{"compound": "Na3 Pa1 S8 Y3", "space_group": "R-3m", "method": "hybrid DFT (HSE06)", "calculated electronic band gap [eV]": 1.74}
{"compound": "La4YTe5", "space_group": "I4/m", "method": "r2SCAN+rVV10", "occupation n_5p per Te atom": 4.4, "centre of gravity of the occupied Te 5p states with respect to the Fermi energy [eV]": -4.13}